B3LYP run on La5Ge3 [P63/mcm] finished: spin magnetic moment μS on the lanthanum atom = 0.00 μB
PBE run on dhcp La [P6₃/mmc] finished: spin magnetic moment μS on the lanthanum atom = 0.00 μB